Simulation summary

orthorhombic In2AlGa2As4Bi (C2221) was studied in SCAN (remark: doubtful: it includes the strain energy of another functional's geometry), where its mixing energy relative to In2Al3As4Bi and In2Ga3As4Bi in the I-4m2 structure equals 10.37 meV per atom.
monoclinic ordered In2Al0.5Ga2.5As4Bi (C2) was studied in HSE06 hybrid DFT (remark: doubtful: it includes the strain energy of another functional's geometry), where its mixing energy relative to In2Al3As4Bi and In2Ga3As4Bi in the I-4m2 structure equals 4.955 meV per atom.